Calculated properties

compound	space group	functional	result
tetragonal lanthanum iridium silicide (LaIrSi3)	I4mm	r2SCAN	La 5d orbital occupancy per atom 2.3; mean energy of the filled lanthanum 5d states measured from the Fermi level -3.45 eV; La 4f orbital occupancy per atom 0.2; mean energy of the filled lanthanum 4f states measured from the Fermi level -2.02 eV; Ir 5d orbital occupancy per atom 8.1; mean energy of the filled iridium 5d states measured from the Fermi level -3.73 eV
V2Te3Se	Pm	r2SCAN+rVV10	net magnetic moment μ 0.00 μB/atom